First-principles data

Formula  Case  Theory  WBI(Sc–O_leaving)  Partial charge on the central Sc from IAO population analysis [e]  q$_{IAO}$(leaving O) [e]  Wiberg bond order (WBO) of the forming scandium–oxygen bond
the first transition state in the aqueous cleavage of the Sc-O bond of ScCl2(H2O)-OSc(OH)2(H2O) (a cluster model of Sc2O3) by H3PO4  3 further explicit waters, etchant at 1 mol/L, a path on which the metal first binds the new group; at this point: Sc-O forms  ωB97M-V/SMD//B3LYP-D4  0.57  1.23  -0.81  0.07